First-principles data

According to DFT (r2SCAN), Tl2MoO4 in Fddd, orthorhombic has a m*_DOS,e of 1.06 m_e, an electron effective mass in the lightest direction of 0.33 m_e, an electron effective mass in the heaviest direction of 1.68 m_e, a CB to CB+1 separation ΔE at the CBM k-point of 0.22 eV, a hole density-of-states effective mass of 2.55 m_e and a hole effective mass in the lightest direction of 0.50 m_e.